Simulation summary

am-InGaZnO$_4$, In atom (with a share of the trapped electrons; neighbours O at 2.15, 2.23, 2.31, 2.31 and 2.34 Å; nearest metal In at 2.81 Å; 2.98 Å from the defect) at interstitial H (charge -1; as a hydroxyl; nearest metals Zn at 2.2 Å, Zn at 2.3 Å, Ga at 2.4 Å, In at 2.7 Å and In at 3.0 Å) | HSE06 on r2SCAN geometries (remark: such values missed their lab check, which had only other elements; a learned potential made the glass; it may ionize in a larger cell; metals trap two of the electrons, and in HSE06 such forms are almost never as stable as charge +1; includes a lasting rearrangement of the glass) | ¹¹⁵In quadrupolar coupling constant C_Q: -330 MHz | asymmetry parameter η of the electric field gradient tensor: 0.33